| crystal | symmetry | case | theory | remark | result | measured |
|---|---|---|---|---|---|---|
| AlB2 | P6/mmm | under uniaxial strain of +2% in the [1-100] direction | DFT-PBEsol | - | volume per atom 8.6 Å3/atom | - |
| AlScBa3O6 | Cmmm | - | DFT-PBEsol | - | calculated bandgap 1.48 eV | - |
| Ge2PbCl7F | Cm | cell parameters taken from Ge2SnCl7F | r2SCAN+rVV10 | - | average nearest-neighbor distance ⟨d_NN⟩ 2.240 Å; avg. 1NN shell distance (Pb site) 2.639 Å | - |
| SnGe4Se5 | C2/m | - | DFT (r2SCAN) | - | formation energy from the elements -0.19 eV atom⁻¹ | - |
| CoIrMnGe | F-43m | - | PBEsol+DMFT | - | maximum long-time d-shell magnetic moment in the paramagnetic phase 3.593 μ_B; largest unscreened (instantaneous) d-shell local moment 3.745 μ_B | - |
| Cs5KAs2 | P-6m2 | - | BEEF-vdW | - | volume per atom 51.1 Å3/atom | - |
| HfAg2Rb2Te4 | C2/m | (001)-plane biaxial strain: +1% | DFT (r2SCAN) | doubtful: the gap is so narrow that the bands may be crossed or inverted | calculated minimum direct energy gap 0.131 eV | - |
| Pd9Cr2Zr | P4/mmm | - | PET-OMat-S (machine-learned potential) | - | lowest q = 0 optical phonon frequency ν_opt (minus sign if imaginary) 76.07 1/cm | - |
| Pd2CeCaAs2 | Pmma | - | PET-OMat-S (machine-learned potential) | - | volume per atom 21.3 Å3/atom | - |
| D019 Co3W | - | (0001)-plane biaxial strain: +1.2% | DFT-PBEsol | - | ε_zz (z normal to the (0001) plane) -0.707 % | - |
| Ba2LuWO6 | P4/mmm | +2% uniaxial strain along [100] | DFT-PBEsol | - | electronic density of states near the Fermi level (within about 0.2 eV) 0.270 states/eV per atom; strain energy per atom 4.158 meV/atom; axial stress under uniaxial loading (tensile positive) 4.777 GPa | - |
| M-Nb2O5 | I4/mmm | under uniaxial strain of +2% in the [110] direction | hybrid DFT (HSE06) | - | average electron effective mass 0.58 m0 | unstrained Nb2O5 (phase not stated): electron mass = 3 m_e (density-of-states) |
| gamma-TiCu | P4/nmm | +1.5% shear strain between [001] and [100] | DFT-PBEsol | - | calculated bandgap 0.00 eV | - |
| C10Br8N2 | P21/c | - | HSE06+D3(BJ) | doubtful: it includes the strain energy of another functional's geometry | formation energy from the elements 0.37 eV atom⁻¹ | - |
| Bi2Ga2Au5Ag | P3m1 | - | DFT (r2SCAN) | - | calculated bandgap 0.00 eV | - |
| Ga4S4SeTe | C2/m | under an applied pressure of 12 GPa | DFT (LDA) | - | electronic density of states near the Fermi level (within about 0.2 eV) 0.381 states/eV per atom | - |
| ZnCo2W | P4/mmm | (001)-plane biaxial strain: -0.8% | DFT (LDA) | - | electronic density of states near the Fermi level (within about 0.2 eV) 0.701 states/eV per atom; average Fermi velocity 4.087 10⁵ m/s; strain energy per atom 1.660 meV/atom; mean biaxial stress (tension positive) -2.786 GPa | - |
| Ni6TiHf4Mg | Imm2 | (001)-plane biaxial strain: +0.5% | DFT (r2SCAN) | - | maximum distance from Ni to its first-shell neighbors 3.245 Å; ε_zz (z normal to the (001) plane) -0.565 % | - |
| TaCoCu4 | F-43m | - | DFT-PBEsol | - | electronic density of states near the Fermi level (within about 0.2 eV) 0.413 states/eV per atom; Voigt–Reuss–Hill shear modulus 80.78 GPa; E_VRH 214.6 GPa; second-order elastic constant C11 335.7 GPa; second-order elastic constant C12 145.2 GPa; second-order elastic constant C44 72.35 GPa | - |
| Au3Ni5Co2Fe2 | Cm | - | PBEsol+DMFT | - | maximum long-time d-shell magnetic moment in the paramagnetic phase 2.567 μ_B; largest unscreened (instantaneous) d-shell local moment 2.775 μ_B | - |
| AlFeNaH6 | P312 | (0001)-plane biaxial strain: -1.5% | DFT (LDA) | - | calculated bandgap 0.98 eV | - |
| ZnCdMg2Te4 | Cm | - | vdW-DF-cx | - | volume per atom 33.2 Å3/atom | - |
| MnMg3O4 | Pmmm | (010)-plane biaxial strain: -0.8% | DFT-PBEsol | - | maximum distance from Mn to its first-shell neighbors 2.164 Å; ε_zz (z normal to the (010) plane) 0.645 % | - |
| GeTiO3 | P4mm | - | optB88-vdW | - | volume per atom 12.7 Å3/atom | - |